AlN, substitutional sulfur on the nitrogen site, charge 0, spin 1/2, about Cs symmetry, nucleus: S with 4 Al at 2.21 to 2.31 Å, part of the defect, 2.31 Å from the atom with the most spin by PBEsol on HSE06 geometries -> e²Qq/h of ³³S 1.21 MHz, Voronoi atomic spin population ρ 0.001 electrons